Calculated properties

[hybrid DFT (HSE06)] Ba₂₄NiSn₇O₄₀ (I4̄): calculated bandgap energy = 0.0 eV